{"compound": "low-density non-crystalline InGaZnO₄ (mass density 5.24 g/cm³)", "system": "Ga atom (bonded to 3 O and 1 H; to 4 O without the defect; 1.80 Å from the defect) at an O vacancy holding one H (charge +1; as H on metal; the missing O was bonded to 2 Ga and 1 Zn; nearest metals Ga at 1.8 Å, Ga at 1.9 Å, Zn at 2.6 Å, Zn at 3.0 Å and Zn at 3.2 Å)", "method": "r2SCAN meta-GGA", "remark": "such values missed their lab check; a learned potential made the glass", "⁷¹Ga quadrupolar coupling constant C_Q [MHz]": 34.1, "EFG asymmetry parameter η": 0.41}